Computed values

Q: What does PET-OMat-S+D3(BJ) (machine-learned potential) give for the (11-20) surface of MgCd2Zn2Te5 (space group R3m) (8.9 Å film)?
A: The surface energy per unit area is 0.38 J/m².